Computed values

lutetium(III) fluoride (LuF3) (Pm-3m), +2.4% strain applied along the [001] axis by AM05 => calculated band gap 6.49 eV
CoRh3Sb4S4 (R3) by GW (G₀W₀@r²SCAN) => calculated band gap 1.46 eV
ScAlO3 perovskite (Pnma) by mTASK => calculated band gap 6.10 eV
Y3AsOS2 (C2/m), keeping the La3AsOS2 lattice by HSE06 => calculated band gap 0.98 eV
VNb2TaSi4 (Pmmm), at 12 GPa by r2SCAN => calculated band gap 0.00 eV
zinc aluminum telluride (ZnAl2Te4) (P-42m) by PBEsol => calculated band gap 1.45 eV
ScGa2 (P6/mmm) by revTPSS => calculated band gap 0.00 eV
Ta3Ir2 (P4/mmm) by HSE06 => calculated band gap 0.00 eV
BaTiS4 (C2/c), +2% biaxial strain parallel to (100) by PBEsol => calculated band gap 1.19 eV
Ti5Al2C3 (R-3m), +2% biaxial strain parallel to (11-20) by HSE06 => calculated band gap 0.00 eV
CaCrRh2 (P4/mmm) by HSE06 => calculated band gap 0.00 eV
Ag4NiIn3 (P2/m), +3% biaxial strain parallel to (100) by r2SCAN => calculated band gap 0.00 eV
Ti2Ag2ZnF14 (C2/m) by HSE06 => calculated band gap 0.85 eV
Pd6SbTe2 (I4mm), +0.5% biaxial strain parallel to (001) by HSE06 => calculated band gap 0.00 eV
C3Cl3N3 (C2/c), at 4 GPa by HSE06+D3 => calculated band gap 4.91 eV
C5H4N2Se2 (P21/m) by rVV10 => calculated band gap 0.00 eV
GaAl5As6 (Pmm2) by GLLB-SC => calculated band gap 2.46 eV
MgCdSn2O4 (Cmmm) by r2SCAN => calculated band gap 0.00 eV
Cd5Zn2Se7 (R3m), +1.5% biaxial strain in (0001), no Poisson relaxation by r2SCAN => calculated band gap 1.03 eV
Hf3Ta2N5 (C2/m) by r2SCAN => calculated band gap 0.00 eV
YIn5AlN7 (R3m), +2% biaxial strain in the (0001) plane by PBEsol => calculated band gap 0.53 eV
WCo5 (Cmmm) by TM => calculated band gap 0.00 eV
CoPd3Ni3 (R3m) by PBEsol => calculated band gap 0.00 eV
ScGa5B2N8 (P3m1) by r²SCANh => calculated band gap 3.09 eV